Calculated properties

Crystal; Symmetry; Method; Result
tetragonal Ni2NbZrGe4; P4mm, no. 99; r2SCAN with spin–orbit coupling; "MCA constant 0.092 MJ/m³; MCA energy 0.036 meV per magnetic atom"
rhombohedral PdNi8Ca3; R-3m, no. 166; r2SCAN with spin–orbit coupling; "MCA constant 0.21 MJ/m³; MCA energy 0.029 meV per magnetic atom; μ₀H_K 2.5 T; κ (magnetic hardness) 2.47; upper bound on (BH)_max 8 kJ/m³"
tetragonal Au6PdV; P4/mmm, no. 123; r2SCAN with spin–orbit coupling; "MCA constant 0.51 MJ/m³; MCA energy 0.43 meV per magnetic atom"
monoclinic HfMnSr2O6; C2/m, no. 12; r2SCAN with spin–orbit coupling; "MCA constant 0.0010 MJ/m³; MCA energy 0.0008 meV per magnetic atom"
tetragonal Ir3FeCa2Si4; P-4m2, no. 115; r2SCAN with spin–orbit coupling; "MCA constant 0.54 MJ/m³; MCA energy 0.55 meV per magnetic atom"
tetragonal SnCrPtO6; P4_2nm, no. 102; r2SCAN with spin–orbit coupling; "MCA constant 0.055 MJ/m³; MCA energy 0.034 meV per magnetic atom"
orthorhombic VGaO3; Cmcm, no. 63; r2SCAN with spin–orbit coupling; "MCA constant 0.0093 MJ/m³; MCA energy 0.0029 meV per magnetic atom"
tetragonal Pd6FeTe; P4/mmm, no. 123; r2SCAN with spin–orbit coupling; "MCA constant 0.10 MJ/m³; MCA energy 0.079 meV per magnetic atom; μ₀H_K 0.60 T; κ (magnetic hardness) 0.84; upper bound on (BH)_max 36 kJ/m³"
tetragonal Fe6VSi; P4/mmm, no. 123; r2SCAN with spin–orbit coupling; "MCA constant -0.31 MJ/m³; MCA energy -0.025 meV per magnetic atom"
Ba3CrS5; P63/mcm; r2SCAN with spin–orbit coupling; "MCA constant -0.039 MJ/m³; MCA energy -0.054 meV per magnetic atom"
tetragonal Co5MnCr2; I4/mmm, no. 139; r2SCAN with spin–orbit coupling; "MCA constant -1.50 MJ/m³; MCA energy -0.11 meV per magnetic atom"
triclinic C18H34MnN4O14; P-1, no. 2; r2SCAN with spin–orbit coupling; "MCA constant 0.0029 MJ/m³; MCA energy 0.012 meV per magnetic atom"
rhombohedral Fe8Ta3Ti; R3m, no. 160; r2SCAN with spin–orbit coupling; "MCA constant -4.12 MJ/m³; MCA energy -0.52 meV per magnetic atom"
tetragonal Al2Ni9Sc; P4/mmm, no. 123; r2SCAN with spin–orbit coupling; "MCA constant -0.045 MJ/m³; MCA energy -0.0043 meV per magnetic atom"
rhombohedral Co4MnVSi2; R-3m, no. 166; r2SCAN with spin–orbit coupling; "MCA constant -0.20 MJ/m³; MCA energy -0.023 meV per magnetic atom"
orthorhombic VMg2NaF8; Cmmm, no. 65; r2SCAN with spin–orbit coupling; "MCA constant 0.097 MJ/m³; MCA energy 0.085 meV per magnetic atom"
W2MnB2; Immm; r2SCAN with spin–orbit coupling; "MCA constant 1.40 MJ/m³; MCA energy 0.46 meV per magnetic atom; μ₀H_K 7.8 T; κ (magnetic hardness) 2.93; upper bound on (BH)_max 41 kJ/m³"
tetragonal Pd6CrNb; P4/mmm, no. 123; r2SCAN with spin–orbit coupling; "MCA constant 0.14 MJ/m³; MCA energy 0.11 meV per magnetic atom"
ZrTiI6; C2/m; r2SCAN with spin–orbit coupling; "MCA constant 0.037 MJ/m³; MCA energy 0.070 meV per magnetic atom"
monoclinic MnSO4·H2O; C2/c, no. 15; r2SCAN with spin–orbit coupling; MCA constant 0.020 MJ/m³
hexagonal Ni13Fe3; P-6m2, no. 187; r2SCAN with spin–orbit coupling; "MCA constant 0.17 MJ/m³; MCA energy 0.012 meV per magnetic atom; μ₀H_K 0.35 T; κ (magnetic hardness) 0.37; upper bound on (BH)_max 251 kJ/m³"
orthorhombic Al3Mn2Ti3; Immm, no. 71; r2SCAN with spin–orbit coupling; "MCA constant 0.058 MJ/m³; MCA energy 0.022 meV per magnetic atom"
hexagonal FeZr6P2; P-62m, no. 189; r2SCAN with spin–orbit coupling; "MCA constant 0.21 MJ/m³; MCA energy 0.22 meV per magnetic atom"
monoclinic Zn2CoTi; P2_1/m, no. 11; r2SCAN with spin–orbit coupling; "MCA constant 0.19 MJ/m³; MCA energy 0.062 meV per magnetic atom"
tetragonal FeMnTaTi; P4mm, no. 99; r2SCAN with spin–orbit coupling; "MCA constant -0.31 MJ/m³; MCA energy -0.11 meV per magnetic atom"
pyrochlore Ru2Cd2O7; -; r2SCAN with spin–orbit coupling; "MCA constant 0.077 MJ/m³; MCA energy 0.031 meV per magnetic atom"
orthorhombic Mn3Cr13; Amm2, no. 38; r2SCAN with spin–orbit coupling; MCA constant 0.039 MJ/m³
orthorhombic SnVSb; Fmmm, no. 69; r2SCAN with spin–orbit coupling; "MCA constant 0.25 MJ/m³; MCA energy 0.098 meV per magnetic atom"
K2FeF5; C2/m; r2SCAN with spin–orbit coupling; "MCA constant 0.0053 MJ/m³; MCA energy 0.0039 meV per magnetic atom"
hexagonal GaMnY3S7; P6_3, no. 173; r2SCAN with spin–orbit coupling; "MCA constant -0.070 MJ/m³; MCA energy -0.11 meV per magnetic atom"
tetragonal IrCoMn2; I-4m2, no. 119; r2SCAN with spin–orbit coupling; "MCA constant 4.24 MJ/m³; MCA energy 0.46 meV per magnetic atom; μ₀H_K 23 T; κ (magnetic hardness) 5.08; upper bound on (BH)_max 41 kJ/m³"
tetragonal Pt5Co3; P4/mmm, no. 123; r2SCAN with spin–orbit coupling; "MCA constant -0.50 MJ/m³; MCA energy -0.11 meV per magnetic atom"